DFT results

formula & symmetry & functional & remark & bulk modulus [GPa] \\
\hline
Ba2RuRhGe2 & P-4m2 & DFT (r2SCAN) & doubtful: it relaxed to a cell whose proportions differ from the given one's by over 8% & 21 \\
MgNa2SiSe4 & I-42m, tetragonal & PBEsol+D4 & - & 33 \\
Sc2HfIr2 & P-3m1 & PET-MAD-S 1.6 (machine-learned potential) & - & 128 \\
AlNaNH & P6_3mc, hexagonal & PET-OMat-S (machine-learned potential) & - & 79 \\